Simulation summary

PBEsol gives the band of the symmetric C-H stretch of CH3 bonded to N (2 modes per cell) at the reacting site after the step O-H* + O-Hf(NEtMe)3* → (O)2Hf(NEtMe)2* + HNEtMe (earlier: Hf(NEtMe)4 binds at O-H and loses NEtMe as HNEtMe) on a-SiO2 surface at a coverage of 4.1 OH/nm² (supercell cross-section 1.5 nm²) (remark: such values missed their lab check in r2SCAN+rVV10; one small patch, and a learned potential made the glass; the product may have lower forms) a harmonic wavenumber (intensity-weighted mean) of 2890 cm-1.

PBEsol gives the band of the symmetric Si-H stretch of SiH3 bonded to Si (one mode per cell) at the reacting site after the step SiH4(g) → SiH3* + H* (at the two atoms of one dimer (bare Si and bare Si)) on pristine Si(001)(2×1) (supercell cross-section 2.4 nm²) (remark: the product may have lower forms) a harmonic wavenumber of 2130 cm-1.